Simulation summary

Crystal, Symmetry, Theory, Remark, Alloy formation enthalpy from the C222 parent compounds TiSi2O6 and TiC2O6 [meV per atom]
TiSiCO6, "P2, #3", B3LYP, doubtful: it includes the strain energy of another functional's geometry, -3.903